Computed values

When a palladium substitutional on hafnium in baddeleyite-type HfO$_{2}$ (total magnetic moment 1 μB for q = -3 and 0 μB for q = -4) is calculated with DFT-HSE06 (remark: it has rearranged away from the named sites; a lower electronic state was found; the host also self-traps holes; such energies were too low in their lab check), the vertical emission energy if radiative (hole capture at charge -4) is 2.89 eV. When a substitutional gallium impurity complexed with a lattice vacancy in Si (total magnetic moment 1 μB for q = 0 and 2 μB for q = -1) is calculated with DFT-r2SCAN (remark: the spin is unsure; such energies were too low in their lab check), the vertical emission energy if radiative (electron capture at charge 0) is 0.18 eV, the vertical photoionization energy (electron release from charge -1) is 0.41 eV, the vertical emission energy if radiative (hole capture at charge -1) is 0.36 eV and the vertical photoionization energy (hole release from charge 0) is 0.59 eV.